Computed values

| formula | symmetry | case | method | remark | initial-state contribution to the Mo 3d core-level shift relative to substitutional Mo on the In site in charge state +3 [eV] |
|---|---|---|---|---|---|
| bixbyite In2O3 | Ia-3 | C on O's site next to Mo on In's site, charge +1, on the In site with 6 O at 2.13 to 2.23 Å, atom: Mo with 1 C at 1.78 Å and 5 O at 1.95 to 2.43 Å, part of the defect | r²SCAN ΔSCF | such values missed their lab check, which had only other elements | -2.80 |